Computed values

amorphous WO3 with 4.1 OH per nm² (a model of tungsten's native oxide), carrying the product of O-H* + Ru(dmpd)2 → O-Ru(dmpd)* + Hdmpd, reaction Ru(dmpd)* + H2 → RuH* + Hdmpd, in-plane cell area 1.46 nm², pressure of the gas 10 Pa
functional: transition-state theory on optB88-vdW//r2SCAN+rVV10
remark: not checked against measurements; a structure isn't fully relaxed; one patch of a glass that a learned potential made; the precursor's own reaction is doubtful
Ea for desorption of the gaseous product (Arrhenius, 250 °C): 3.55 eV
250 °C desorption rate constant of the gaseous product, as log10(k/s⁻¹): -14.2

HfO2 (amorphous, 6.7 surface F per nm²), reaction F* + Hf(NEtMe)4 → NEtMe* + HfF(NEtMe)3 (Hf(NEtMe)4 = tetrakis(ethylmethylamido)hafnium), in-plane cell area 1.19 nm², pressure of the gas 10 Pa
functional: transition-state theory on r2SCAN+rVV10
remark: not checked against measurements; one patch of a glass that a learned potential made; the slab has a lower form
Ea for desorption of the gaseous product (Arrhenius, 250 °C): 2.03 eV
lg(A/s⁻¹), desorption of the gaseous product, T = 250 °C: 22.3
250 °C desorption rate constant of the gaseous product, as log10(k/s⁻¹): 2.7

clean (100) surface of TiN, reaction [C3H4F3S]* + MoCl5 → Cl* + [C3H4F3S]MoCl4 at a full inhibitor layer of CF3C2H4SH (bound by CF3C2H4SH → C3H4SF3* + ½ H2; 5.6 per nm²), less one molecule per cell,, in-plane cell area 1.78 nm², pressure of the gas 10 Pa
functional: transition-state theory on r2SCAN+rVV10
remark: not checked against measurements; in the adsorbed product the ligand only bridges to the surface; other bonds change too; with estimated vibrations
Ea for desorption of the gaseous product (Arrhenius, 400 °C): 1.55 eV
lg(A/s⁻¹), desorption of the gaseous product, T = 400 °C: 21.3
400 °C desorption rate constant of the gaseous product, as log10(k/s⁻¹): 9.7

amorphous Si3N4 with 4.3 NH2 and 4.3 NH per nm², reaction N-H* + Al(iBu)3 → N-Al(iBu)2* + isobutane (Al(iBu)3 = triisobutylaluminium), 2.33 nm² cell, gas at 10 Pa
functional: transition-state theory on ωB97M-V//r2SCAN+rVV10
remark: not checked against measurements; its edge-sharing tetrahedra may be unusually reactive; one patch of a glass that a learned potential made; the slab has a lower form
Ea for desorption of the gaseous product (Arrhenius, 250 °C): 0.37 eV
250 °C desorption rate constant of the gaseous product, as log10(k/s⁻¹): 11.7

α-cristobalite SiO2(101) with 4.9 Si-H per nm², reaction Si-H* + RuCp2 → Si-Ru(C5H5)* + CpH (RuCp2 = bis(cyclopentadienyl)ruthenium), 1.63 nm² cell, gas at 10 Pa
functional: transition-state theory on r2SCAN+rVV10
remark: not checked against measurements
Ea for desorption of the gaseous product (Arrhenius, 250 °C): 0.64 eV
lg(A/s⁻¹), desorption of the gaseous product, T = 250 °C: 17.0
250 °C desorption rate constant of the gaseous product, as log10(k/s⁻¹): 10.8

bare tungsten(110), reaction [C3H4F3S]* + HfCl4 → Cl* + [C3H4F3S]HfCl3 at a full inhibitor layer of CF3C2H4SH (bound by CF3C2H4SH → C3H4SF3* + ½ H2; 6.1 per nm²), less one molecule per cell,, in-plane cell area 1.48 nm², pressure of the gas 10 Pa
functional: transition-state theory on r2SCAN+rVV10
remark: not checked against measurements; the reference layer relaxed to a lower form; with estimated vibrations
Ea for desorption of the gaseous product (Arrhenius, 250 °C): 1.58 eV
lg(A/s⁻¹), desorption of the gaseous product, T = 250 °C: 20.6
250 °C desorption rate constant of the gaseous product, as log10(k/s⁻¹): 5.4

Al2O3 (amorphous, 7.2 surface F per nm²), reaction Ru(dmbd)(CO)3 → Ru(dmbd)(CO)2* + CO (Ru(dmbd)(CO)3 = tricarbonyl(2,3-dimethylbutadiene)ruthenium), in-plane cell area 1.11 nm², pressure of the gas 10 Pa
functional: transition-state theory on optB88-vdW//r2SCAN+rVV10
remark: not checked against measurements; one patch of a glass that a learned potential made; the slab has a lower form
Ea for desorption of the gaseous product (Arrhenius, 250 °C): 0.13 eV
250 °C desorption rate constant of the gaseous product, as log10(k/s⁻¹): 12.6

OH-terminated wz-CoO(0001), 5.7 bridge-bonded OH per nm², a model for cobalt's native oxide, reaction [C4H9O3P]H* + Ru(EtCp)2 → [C4H9O3P]Ru(EtCp)* + EtCpH (Ru(EtCp)2 = bis(ethylcyclopentadienyl)ruthenium) at a full inhibitor layer of butylphosphonic acid (bound by BuPO3H2 → PC4H10O3* + H*; 2.8 per nm²), in-plane cell area 1.40 nm², pressure of the gas 10 Pa
functional: transition-state theory on HSE06-D3(BJ)//r2SCAN+rVV10
remark: not checked against measurements; the separated products may be too high; with estimated vibrations
Ea for desorption of the gaseous product (Arrhenius, 250 °C): 1.33 eV
250 °C desorption rate constant of the gaseous product, as log10(k/s⁻¹): 6.2

Cu2O(100) with 5.6 bridging OH per nm² (a model of copper's native oxide), carrying the product of O-H* + Mo(NtBu)2(NMe2)2 → O-Mo(NtBu)2(NMe2)* + HNMe2, reaction Mo(NtBu)2(NMe2)* + H2 → MoH(NtBu)2* + HNMe2, in-plane cell area 1.43 nm², pressure of the gas 10 Pa
functional: transition-state theory on r2SCAN+rVV10
remark: not checked against measurements
Ea for desorption of the gaseous product (Arrhenius, 250 °C): 0.87 eV
lg(A/s⁻¹), desorption of the gaseous product, T = 250 °C: 17.6
250 °C desorption rate constant of the gaseous product, as log10(k/s⁻¹): 9.2

bare molybdenum(110), reaction [C4H9S]* + Si(NCO)4 → NCO* + [C4H9S]Si(NCO)3 at a full inhibitor layer of butanethiol (bound by BuSH → C4H9S* + ½ H2; 5.9 per nm²), in-plane cell area 1.54 nm², pressure of the gas 10 Pa
functional: transition-state theory on r2SCAN+rVV10
remark: not checked against measurements; with estimated vibrations
Ea for desorption of the gaseous product (Arrhenius, 250 °C): 1.58 eV
lg(A/s⁻¹), desorption of the gaseous product, T = 250 °C: 24.7
250 °C desorption rate constant of the gaseous product, as log10(k/s⁻¹): 9.4

Si0.5Ge0.5(100)-(2×1) with the dangling bond of each dimer atom saturated by one H, reaction Ge-H* + Si3H8 → Ge-SiH(SiH3)2* + H2, in-plane cell area 1.22 nm², pressure of the gas 10 Pa
functional: transition-state theory on ωB97M-V//r2SCAN+rVV10
remark: not checked against measurements; one random arrangement of the alloy
Ea for desorption of the gaseous product (Arrhenius, 250 °C): 0.01 eV
250 °C desorption rate constant of the gaseous product, as log10(k/s⁻¹): 12.1

NH2- and H-passivated Si(100)-(2×1) with one of each on every dimer and the NH2 groups lined up on a single side of the row, reaction Si-H* + Ru(EtCp)2 → Si-Ru(EtCp)* + EtCpH (Ru(EtCp)2 = bis(ethylcyclopentadienyl)ruthenium) at a full inhibitor layer of butanethiol (bound by BuSH + NH2* → C4H9S* + NH3; 3.4 per nm²), less one molecule per cell,, in-plane cell area 1.18 nm², pressure of the gas 10 Pa
functional: transition-state theory on HSE06-D3(BJ)//r2SCAN+rVV10
remark: not checked against measurements; its electronic state is in doubt; the separated products may be too high; with estimated vibrations
Ea for desorption of the gaseous product (Arrhenius, 250 °C): 1.23 eV
250 °C desorption rate constant of the gaseous product, as log10(k/s⁻¹): 9.2

non-crystalline RuO2 skin on Ru(0001) carrying 3.8 OH groups per nm² (native oxide of ruthenium, modelled), reaction [C4H9S]* + MoCl5 → Cl* + [C4H9S]MoCl4 at a full inhibitor layer of butanethiol (bound by BuSH + OH* → C4H9S* + H2O; 3.8 per nm²), in-plane cell area 1.57 nm², pressure of the gas 10 Pa
functional: transition-state theory on optB88-vdW//r2SCAN+rVV10
remark: not checked against measurements; its electronic state is in doubt; one patch of a glass that a learned potential made; with estimated vibrations
Ea for desorption of the gaseous product (Arrhenius, 400 °C): 1.91 eV
400 °C desorption rate constant of the gaseous product, as log10(k/s⁻¹): 6.5

bare ruthenium(0001), reaction C3H7O* + H2O → iPrOH + OH* at a full inhibitor layer of isopropanol (bound by iPrOH → C3H7O* + ½ H2; 3.8 per nm²), in-plane cell area 1.57 nm², pressure of the gas 10 Pa
functional: transition-state theory on optB88-vdW//r2SCAN+rVV10
remark: r2SCAN+rVV10 missed its lab check on layers' densities and losses; a structure isn't fully relaxed
Ea for desorption of the gaseous product (Arrhenius, 250 °C): 0.70 eV
250 °C desorption rate constant of the gaseous product, as log10(k/s⁻¹): 11.1